Computed values

At the SevenNet-l3i5+D3(BJ) (machine-learned potential) level, SnCs₂Cl₂I₄ (I4/mmm) shows an average volume per atom of 40 Å^3/atom.
At the LDA level, a neutral As-on-In antisite in zinc-blende InAs (F-43m) (32-atom cell, As-rich) shows a ΔEf of 1.3 eV.
At the PET-OMat-S (machine-learned potential) level, AgPd₃ (I4/mmm) shows an average volume per atom of 16 Å^3/atom.
According to PBE, the (110) surface plane of β-cristobalite SiO₂ (I-42d) (d_slab = 8.9 Å) has an ionization energy of 8.2 eV. Experimentally, SiO2 (amorphous) has an ionisation energy of 9.4 eV.
At the LDA level, the (11-20) surface plane of Cd₂SeTe (P3m1) (d_slab = 4.4 Å) shows a calculated band gap of 2.1 eV.
According to LAK, a (110) film of GaN (about 8 Å thick, with B for the outermost Ga) has an ionization energy of 6.3 eV.
At the revPBE level, CdPbSeTe (R3m) (remark: doubtful: it includes the strain energy of another functional's geometry) shows an E_f of -0.4 eV atom⁻¹.
At the PBE+D3(BJ) level, a two-dimensional (2D) nanosheet of beta-GaS (layer count 4) shows an electron effective mass m* of 0.50 m0.
At the WC level, an O(N) center (next to 3 Hf and 3 Nb) in Nb₄ZrHf₃N₈ (P-6m2) (1-in-16 replacement) (remark: doubtful: it includes the strain energy of another functional's geometry) shows a ΔE_sub of -0.7 eV.
According to PBE, GaAlAg₂O₄ (P2/m) (remark: doubtful: it includes the strain energy of another functional's geometry) has a ΔE_mix vs. R-3m AgGaO₂ and R-3m AgAlO₂ of 7.534 meV/atom.
At the PBEsol level, the (101) surface plane of Fe₂KAs₂ (I4/mmm) (d_slab = 3.6 Å) shows a WF of 4.2 eV.
At the LDA level, a Te(Pt)[0] center in PdPtTe₄ (P2₁/c) (24 atoms/cell) shows a calculated gap between the highest occupied and lowest unoccupied levels of 0.000 eV.
At the PBEsol level, a neutral Sb vacancy (next to 2 Ga and 2 In) in InGa2AlSb4 (Pmm2) (under -1.6% of biaxial strain in the (001) plane ({001} on the underlying tetragonal axes), 32-atom cell, from the pure elements) shows a ΔEf of 2.2 eV.
At the r²SCAN+D4 level, a two-dimensional (2D) nanosheet of GaInSe₂ shows an average in-plane Young's modulus of the sheet of 64.02 N/m.
According to PBE, the (11-20) surface plane of AlSc₂ (P6₃/mmc) (d_slab = 4.9 Å) has a specific surface energy of 1.2 J m-2.
According to PET-OMAD-S (machine-learned potential), ReSTe (F-43m) has an E_f of -0.4 eV atom⁻¹.